DFT results

According to r²SCAN, Ra2MnReO6 (Fm-3m, #225) has a net magnetization of 0.40 μ_B/atom.
At the r²SCAN level, orthorhombic Ag2SO4 (Fddd) shows a net magnetization of 0.00 μ_B/atom.
At the r²SCAN level, BaPt3H6 (P6/mmm) shows a net magnetization of 0.00 μ_B/atom.
According to r2SCAN+rVV10, RbNaNi2F6 (P4/mmm, #123) has a net magnetization of 0.00 μ_B/atom.
At the r²SCAN level, Zr2Nb3Si4 (Pnma, #62) shows a net magnetization of 0.00 μ_B/atom.
According to r2SCAN+rVV10, ordered Au2I2.5Br0.5 (P1, #1) has a net magnetization of 0.00 μ_B/atom.
According to r2SCAN+rVV10, PtF2 (Immm, #71) (remark: the magnetic order is undecided) has a net magnetization of 0.00 μ_B/atom.
According to r2SCAN+U, CaNi3O6 (C2/m, #12) has a net magnetization of 0.00 μ_B/atom.